Simulation summary

We ran PBE+D3(BJ) on WMoO2S2 [P-6m2] and found that its average DOS within approximately ±0.2 eV of the Fermi level is 0.113 states/eV per atom, its Hill shear modulus is 47.39 GPa, its polycrystalline Young's modulus (Hill) is 118.5 GPa, its elastic stiffness c11 is 342.1 GPa, its elastic stiffness c12 is 83.32 GPa and its elastic stiffness c13 is 13.41 GPa. As measured, TiRu (B2, Pm-3m) at ambient pressure has a band gap of 0 eV (a metal, no gap). We ran PBEsol+SOC on CsCl-type TiRu (P = 6 GPa) and found that its calculated band gap Eg is 0.00 eV. When Nb2W2S7Se [P3m1] is calculated with MS2, the average DOS within approximately ±0.4 eV of the Fermi level is 0.348 states/eV per atom. We ran PBE on TiCu [P3m1] (lattice parameters set to AlCu values) and found that its product of resistivity and electron mean free path along the c direction is 11.33 10⁻¹⁶ Ω m². When an ultrathin sheet of TaSTe (ε_biax = +1% in plane) is calculated with SevenNet-0 (machine-learned potential), the frequency of the lowest Γ-point optical mode (negative values denote imaginary frequencies) is 75.42 cm⁻¹. We ran PBEsol on an ultrathin sheet of PtPdSe₂S₂ and found that its VBM depth below vacuum is 5.50 eV. We ran WC on Ba₂SrHf₃O₉ [P3̄m1] and found that its hole conductivity effective mass (directional harmonic mean) is 1.206 m_0. When Co₃Ag₂Cu [P3m1] is calculated with MACE-MPA-0 (machine-learned potential), the atomic volume is 13.7 Å³/atom. We ran PBE on HZO [P2₁/m] ((010) in-plane biaxial strain of -0.5%) and found that its a is 5.228 Å, its b lattice parameter is 3.621 Å, its c-axis lattice parameter is 7.173 Å, its crystal density is 8.162 g/cc, its avg. NN distance rNN is 2.068 Å and its min. Hf–1NN distance is 2.060 Å. When CrTiCN [Cm] ((001) in-plane biaxial strain of +2.4%) is calculated with revTPSS, the average DOS within approximately ±0.4 eV of the Fermi level is 0.255 states/eV per atom and the largest local spin magnetic moment μ_spin is 2.049 Bohr magnetons. When MgCdZn₂S₄ [Amm2] is calculated with PBEsol, the vt (polycrystal) is 2.500 km/s and the Debye temperature from elastic constants is 301.3 K. We ran PBE on CaNb2O6 [Pbcn] and found that its calculated band gap Eg is 3.77 eV.